[r²SCAN] a-InGaZnO4 (cooling rate 3 K/ps), H atom (neighbours Zn at 1.68 Å (which has 4 O), Ga at 2.11 Å (5 O); nearest O at 2.34 and 2.36 Å) with the most spin in its sphere at interstitial H (charge 0; as H on metal; nearest metals Zn at 1.7 Å, Ga at 2.1 Å, Ga at 2.6 Å, In at 2.9 Å and In at 3.3 Å) (remark: a learned potential made the glass; the structure isn't a minimum in HSE06; this form is never the stable one in HSE06): spin-up minus spin-down s-electron count in the atomic PAW sphere = 0.208 electrons